Simulation summary

PtS4Zr, nanosheet, +2% uniaxial strain in its plane, at right angles to a shortest lattice vector by LDA -> calculated smallest direct gap 0.978 eV